Computed values

- methylated a-SiO2 representing SiOCH, with surface densities of 2.8 nm⁻² for Si-CH3 and 1.4 nm⁻² for OH, tris(dimethylamino)(methyl)silane adsorbed, 1.45 nm² cell: transition-state theory on r2SCAN+rVV10 (remark: not checked against measurements; one patch of a glass that a learned potential made; the slab may have a lower form) Arrhenius activation energy for molecular desorption (250 °C) 0.80 eV, log10 of the desorption prefactor of the molecularly adsorbed species in s⁻¹ at 250 °C 18.5, log10 of the rate coefficient for molecular desorption in s⁻¹ at 150 °C 8.9, log10 of the rate coefficient for molecular desorption in s⁻¹ at 250 °C 10.8, log10 of the rate coefficient for molecular desorption in s⁻¹ at 350 °C 12.0, log10 of the rate coefficient for molecular desorption in s⁻¹ at 450 °C 12.8
- a-Si3N4 with 4.3 NH2/nm² and 4.3 NH/nm², bis(ethylcyclopentadienyl)ruthenium adsorbed on a full inhibitor layer of acetic acid (bound by AcOH + NH2* → C2H3O2* + NH3; 4.3 per nm²), 1.16 nm² cell: transition-state theory on optB88-vdW//r2SCAN+rVV10 (remark: not checked against measurements; one patch of a glass that a learned potential made; the slab has a lower form; with estimated vibrations) Arrhenius activation energy for molecular desorption (250 °C) 0.93 eV, log10 of the rate coefficient for molecular desorption in s⁻¹ at 150 °C 7.1, log10 of the rate coefficient for molecular desorption in s⁻¹ at 250 °C 9.3, log10 of the rate coefficient for molecular desorption in s⁻¹ at 350 °C 10.7
- clean tungsten (110) surface, benzaldehyde adsorbed, 1.13 nm² cell: transition-state theory on r2SCAN+rVV10 Arrhenius activation energy for molecular desorption (250 °C) 4.93 eV, log10 of the desorption prefactor of the molecularly adsorbed species in s⁻¹ at 250 °C 20.0, log10 of the rate coefficient for molecular desorption in s⁻¹ at 150 °C -38.7, log10 of the rate coefficient for molecular desorption in s⁻¹ at 250 °C -27.5, log10 of the rate coefficient for molecular desorption in s⁻¹ at 350 °C -19.9, log10 of the rate coefficient for molecular desorption in s⁻¹ at 450 °C -14.4
- clean molybdenum (110) surface, MoCl5 adsorbed on a full inhibitor layer of acetic acid (bound by AcOH → C2H3O* + O* + ½ H2; 3.9 per nm²), 1.54 nm² cell: transition-state theory on rev-vdW-DF2//r2SCAN+rVV10 (remark: not checked against measurements; with estimated vibrations) Arrhenius activation energy for molecular desorption (400 °C) 1.64 eV, log10 of the rate coefficient for molecular desorption in s⁻¹ at 250 °C 2.2, log10 of the rate coefficient for molecular desorption in s⁻¹ at 400 °C 5.8, log10 of the rate coefficient for molecular desorption in s⁻¹ at 550 °C 8.0
- non-crystalline HfO2 with 6.7 surface OH groups per square nanometer, butanal adsorbed, 1.19 nm² cell: transition-state theory on optB88-vdW//r2SCAN+rVV10 (remark: not checked against measurements; one patch of a glass that a learned potential made) Arrhenius activation energy for molecular desorption (250 °C) 1.12 eV, log10 of the rate coefficient for molecular desorption in s⁻¹ at 150 °C 4.4, log10 of the rate coefficient for molecular desorption in s⁻¹ at 250 °C 7.0, log10 of the rate coefficient for molecular desorption in s⁻¹ at 350 °C 8.7, log10 of the rate coefficient for molecular desorption in s⁻¹ at 450 °C 9.9
- clean ruthenium (0001) surface, tetrakis(dimethylamido)hafnium adsorbed on a full inhibitor layer of 1,2,4-triazole (bound by triazole → C2H3N3*; 3.8 per nm²), 1.57 nm² cell: transition-state theory on rev-vdW-DF2//r2SCAN+rVV10 (remark: not checked against measurements; with estimated vibrations) Arrhenius activation energy for molecular desorption (250 °C) 0.64 eV, log10 of the rate coefficient for molecular desorption in s⁻¹ at 150 °C 11.4, log10 of the rate coefficient for molecular desorption in s⁻¹ at 250 °C 12.9
- amorphous Al2O3 with 7.2 OH per nm², bis(ethylcyclopentadienyl)ruthenium adsorbed on a full inhibitor layer of acetic acid (bound by AcOH + OH* → C2H3O2* + H2O; 5.4 per nm²), 1.11 nm² cell: transition-state theory on optB88-vdW//r2SCAN+rVV10 (remark: not checked against measurements; crowded by its periodic images; one patch of a glass that a learned potential made; the reference layer relaxed to a lower form; the slab has a lower form; with estimated vibrations) Arrhenius activation energy for molecular desorption (250 °C) 0.94 eV, log10 of the rate coefficient for molecular desorption in s⁻¹ at 150 °C 7.1, log10 of the rate coefficient for molecular desorption in s⁻¹ at 250 °C 9.2, log10 of the rate coefficient for molecular desorption in s⁻¹ at 350 °C 10.7
- bare TiN(100), MoCl5 adsorbed on a full inhibitor layer of butyltrihydroxysilane (bound by Si(nBu)(OH)3 → SiC4H11O3* + ½ H2; 5.6 per nm²), 1.78 nm² cell: transition-state theory on rev-vdW-DF2//r2SCAN+rVV10 (remark: not checked against measurements; its electronic state is in doubt; the adsorbed precursor is ionized, so this holds only at about one per cell; with estimated vibrations) Arrhenius activation energy for molecular desorption (400 °C) 0.59 eV, log10 of the rate coefficient for molecular desorption in s⁻¹ at 250 °C 11.1, log10 of the rate coefficient for molecular desorption in s⁻¹ at 400 °C 12.4, log10 of the rate coefficient for molecular desorption in s⁻¹ at 550 °C 13.2